At the PBEsol on r2SCAN geometries level, the Si primary knock-on atom (PKA) in cubic Si (Fd-3m, No. 227) (PKA coordinated by 4 Si, 144-atom supercell, 0 K, recoil direction [-0.04 -0.73 1], 35° from the direction to a bonded neighbor, impact parameter 0.6 Å with the Si atom 3.8 Å ahead, single trajectory, PKA energy 27.1 eV) (remark: not checked against measurements) shows a potential energy over the perfect crystal's (at the trajectory's highest frame) of 19.57 eV.
At the RPBE on r2SCAN geometries level, a recoiling Mg atom in MgO (Fm-3m) (bonded to 6 O, 184-atom cell at 0 K, kicked about 3° off [100], 3° from pointing at a bonded neighbour, on a line that passes 0.1 Å from the O atom 2.1 Å ahead, one trajectory after a recoil of 117 eV) (remark: not checked against measurements) shows a potential energy over the perfect crystal's (at the trajectory's highest frame) of 69.40 eV.
At the r2SCAN molecular dynamics level, the Si primary knock-on atom (PKA) in hexagonal SiC (P63mc, No. 186) (single 67.5 eV recoil event, 4H structure, one of the nonequivalent lattice sites, 4-fold coordinated by C, 192-atom simulation cell, T = 0 K, initial velocity along [-0.2 -0.8 1 0.35] at 54° to a nearest-neighbor direction, aimed 0.7 Å wide of the Si atom 4.3 Å ahead) shows a potential energy over the perfect crystal's (at 36.25 fs) of 42.43 eV, a potential energy over the perfect crystal's (at 55.51 fs) of 51.60 eV, a potential energy over the perfect crystal's (at 82.53 fs) of 46.36 eV, a potential energy over the perfect crystal's (at 123.26 fs) of 39.17 eV, a potential energy over the perfect crystal's (at 184.46 fs) of 37.20 eV and a potential energy over the perfect crystal's (at 276.29 fs) of 32.90 eV.
According to RPBE on r2SCAN geometries, the Al primary knock-on atom (PKA) in hexagonal AlN (P63mc, No. 186) (wurtzite, PKA bonded to 4 N, 192-atom supercell at 0 K, recoil direction [-0.51 0.89 -0.38 -1], 42° from the direction to a bonded neighbor, impact parameter 0.5 Å with the N atom 4.3 Å ahead, single trajectory at a PKA energy of 51.4 eV) (remark: not checked against measurements) has a potential energy over the perfect crystal's (at the trajectory's highest frame) of 35.05 eV.